When Hf-site Zn near the a-HfO₂/a-In₃GaZn₂O₈ interface (within a-HfO₂, 1.7 Å beyond interface 2, first shell of 6 O) is calculated with HSE06 (remark: one site in one model; involves a charge at which the stack's own anions bond to each other; not converged with the cell's size; this method missed its lab check; includes rebonding), the mass-weighted distortion ΔQ (+2/0) is 13.6 amu^½ Å.

When a vacuum-separated Hf₀.₅Zr₀.₅O₂ (011) slab containing 8 cation planes and constructed from the non-centrosymmetric orthorhombic structure (space group Pca2_1) ([001] polar axis, Hf and Zr on alternating atomic planes, adsorption of 2 H₂O per face plus transfer of 1 H⁺ from the positive to the negative face in each 37 Å² cell) is calculated with r2SCAN+rVV10 (remark: not checked against measurements; the bare film is only metastable), the reaction energy ΔE_rxn for H₂O uptake (per cell, bare-film reference, negative if downhill) is -7.570 eV.

We ran r²SCAN on an Al vacancy near the interface of pseudomorphic Al₀.₂₅Ga₀.₇₅N on GaN(0001) (depth 4.2 Å in Al₀.₂₅Ga₀.₇₅N from interface 1, GaN Ga-face (0001) contacting Al₀.₂₅Ga₀.₇₅N, bonded to 4 N) (remark: one site in one model; the defect moves or rebonds away from this site; a broken-symmetry spin state; the same calculation in HSE06 missed its lab check) and found that its effective Hubbard correlation energy U of the defect at charge +2 is -0.29 eV and its effective Hubbard correlation energy U of the defect at charge +1 is 0.00 eV.

We ran ωB97X-D3(BJ) on Pt(CH₃)₂(CO)₂ + CH₃ → Pt(CH₂)(CH₃)(CO)₂ + CH₄ (abstraction, gas phase) and found that its distance between the C and H atoms of the reacting bond in the first reactant is 1.10 Å, its Mayer bond order of the reacting C-H bond in the first reactant is 0.95, its atomic charge of Pt in the first reactant from Hirshfeld population analysis is 0.27 e and its Hirshfeld partial charge on C at the reaction center of the first reactant is -0.26 e.

We ran RPBE//r2SCAN+rVV10 on the reaction Hf(OH)3* + Cl* + H2O(g) → Hf(OH)4* + HCl(g) at a top Hf atom (originally bonded to 4 O and 3 Cl) on HfO₂(-111) (monoclinic, chlorinated surface, 9.2 Cl/nm²) (1.31 nm² surface cell) (remark: not checked against measurements; a state may be metastable; includes the strain of a crowded layer; may include a rearrangement of the surface) and found that its ligand uptake energy (negative = exothermic) is -0.99 eV.

When CH₂CCHC* dissociating to CHCCHC* + H* on Al/Cu-terminated θ-CuAl₂(101) is calculated with harmonic transition-state theory on rev-vdW-DF2 (remark: this method missed its lab check on barriers; the surface itself rearranges), the log10(k1/s⁻¹), forward step, T = 200 °C is -1.8, the log10(k1/s⁻¹), forward step, T = 300 °C is 0.8, the log10(k1/s⁻¹), forward step, T = 400 °C is 2.6 and the log₁₀(k_−1/s⁻¹), reverse step, per site with θ = 1 for each reacting adsorbate, T = 300 °C is 5.3.

When hexagonal SiC (4H, P6₃mc) containing 7.6×10²⁰ Ti atoms/cm³ in place of 1.56% of the C atoms (neutral dopant in a periodic supercell, quasi-cubic site with 4 Si neighbors, undoped r2SCAN lattice parameters, Cs site symmetry, without SOC) is calculated with LAK on r2SCAN geometries (remark: not checked against measurements), the calculated mean energy of the third-lowest impurity band in the gap (above the valence band edge) is 3.07 eV, the calculated bottom of the third-lowest impurity band in the gap (above the valence band edge) is 2.98 eV, the calculated top of the third-lowest impurity band in the gap (above the valence band edge) is 3.12 eV, the filling of the third-lowest impurity band in the gap is 0.0 %, the share on Ti of the third-lowest impurity band in the gap is 51 % and the share on Ti's neighbors of the third-lowest impurity band in the gap is 8 %.

We ran ωB97M-V/SMD//B3LYP-D4 on Hf–O bond cleavage in Hf(OH)₃-OHf(OH)₃ (a cluster model of HfO₂) by H₃PO₄ in aqueous solution (1 explicit waters added, 1 mol/L etchant, incoming group attaches to the metal first) (remark: this method missed its lab check; includes the metal's uptake of water; the metal may hold too few waters; forms with a further bridge, which can be much lower, were left out) and found that its Gibbs energy change ΔG for forming the prereaction complex from the separated reactants at 25 °C is -48.1 kJ/mol, its ΔG for forming the first intermediate, with the bond unbroken and a new non-water ligand on the metal, from the separate reactants at 25 °C is -104.5 kJ/mol, its ΔG‡(TS2, H transfer) measured from the separated reactants at 25 °C is -84.2 kJ/mol, its free energy of intermediate 2, with the bond unbroken and a new non-aqua ligand on the metal centre, relative to the isolated reactants at 25 °C is -101.6 kJ/mol, its Gibbs energy ΔG of transition state 3 (hafnium–oxygen bond formation) at 25 °C with respect to the reactants at infinite separation is -84.5 kJ/mol and its G(INT3) − G(separated reactants) at 25 °C with the bond intact and a new non-water group bound to the metal is -113.1 kJ/mol.

When ZnSe (F-43m) with Na on 6.25% of the Zn sites (1.4×10²¹ cm⁻³) (periodic array of neutral dopants, at the undoped r2SCAN lattice, no spin-orbit coupling) is calculated with HSE06 on r2SCAN geometries (remark: this method missed its lab check), the calculated ΔEg (undoped host, same hole density, jellium background) is 0.000 eV, the increase in the optical gap ΔEg,opt (undoped host, equal hole density in jellium) is 0.448 eV, the Drude effective mass of the pure host with as many valence-band holes on a homogeneous negative background is 0.691 m_e and the unscreened plasma energy Ep of the host crystal with the same hole density compensated by jellium instead of dopant ions is 1.66 eV.

We ran HSE06 on a barium dopant on a tellurium site (Ba_Te) in α-TeO₂ (Δμi = 0 for all elements, relative to the elemental phases) (remark: not checked against measurements) and found that its formation energy for EF in the middle of the band gap is -4.18 eV, its most stable charge state with the Fermi level at midgap is -2 e, its E_form at the VBM (q = 0) is -2.59 eV and its E_form at the VBM (q = -2) is 0.02 eV.

We ran harmonic transition-state theory on r2SCAN+rVV10//rev-vdW-DF2 on the surface dissociation step SiCl₂F₂* + * → SiClF₂* + Cl* on Co/Si-terminated CoSi₂(110) (remark: the same calculation in rev-vdW-DF2 missed its lab check on barriers) and found that its log10(k1/s⁻¹), forward step, T = 200 °C is 6.4, its log10(k1/s⁻¹), forward step, T = 300 °C is 7.4, its log10(k1/s⁻¹), forward step, T = 400 °C is 8.0, its log₁₀(k_−1/s⁻¹), reverse step, per site with θ = 1 for each reacting adsorbate, T = 300 °C is -0.1 and its base-10 logarithm of the reactive sticking coefficient at 300 °C is -5.3.

When the reaction Ta-O + H2S → Ta-SH + H-O of one molecule with one Ta-O bond in glassy Ta₂O₅ (single site chosen for a low-energy product: bond length 1.94 Å, Ta under attack with 6 O neighbors, departing O with 2 Ta neighbors and a bond angle of 133°) is calculated with PBE0-D3(BJ) on r2SCAN+rVV10 geometries (remark: the same calculation in r2SCAN+rVV10 missed its lab check on reaction energies; a learned potential made the glass; other bonds change too; the search is unsure in glasses with a metal; the attacked bond doesn't fully break), the ΔE_rxn (vs. free molecule + empty glass, negative = favourable) is -0.19 eV.